First-principles data

We ran HSE06 on V_Ge near the interface of HfO2 over SiO2 on Si0.75Ge0.25(001) biaxially strained to Si (1.7 Å into Si0.75Ge0.25 from interface 4, lower (001) face of Si0.75Ge0.25 against SiO2, site bonded to 4 Si) (remark: one site in one model; one charge is only metastable; the defect moves or rebonds away from this site; includes a wider rearrangement of the stack; this method missed its lab check; includes rebonding) and found that its vertical charge transition level above the Si0.75Ge0.25 VBM (charge +1 → 0) is 0.47 eV, its Franck-Condon shift in the final state of the +1 → 0 charge transition is 1.52 eV and its total mass-weighted displacement, +1/0 is 10.8 amu^½ Å.